DFT results

* CuGeSiO5 (P21/c): r2SCAN+U+rVV10 calculated energy gap 2.61 eV
* Ag₁₆AuB₁₅O₃₂ (P1): r2SCANh calculated energy gap 1.77 eV